DFT results

Crystal; Symmetry; System; Theory; Hole conductivity effective mass (directional harmonic mean) [m_0]; 50th-percentile optical transition energy [eV]
ordered AlSb0.5As0.5; Cmmm; 1 + 1 superlattice; DFT-r2SCAN; 0.360; 4.341